Computed values

1. Pca2_1 Hf₀.₅Zr₀.₅O₂ (110) slab in vacuum (8 cation layers), [001] polar axis, Hf and Zr on alternating atomic planes, HF adsorbed on both surfaces at 1 per 37 Å² each: r2SCAN+rVV10 (remark: not checked against measurements) mean bond length of F bound to 1 cation (at the surface) 1.96 Å, mean Bader charge of F bound to 1 cation (at the surface) -0.74 e, mean bond length of O bound to 3 cations (at the surface) 2.10 Å, mean Bader charge of O bound to 3 cations (at the surface) -1.30 e, mean bond length of OH bound to 2 cations (at the surface) 2.20 Å, mean Bader charge of OH bound to 2 cations (at the surface) -0.69 e